DFT results

Crystal	Space group	System	Functional	Remark	Magnetization M [μB per atom]
Co₄MgY	F4̄3m	-	GGA-PBEsol	-	0.77
(100) As₂Ba₂Mn₃O₂ surface	I4/mmm	5.9 Å film	GGA-PBEsol	not the ground state	1.03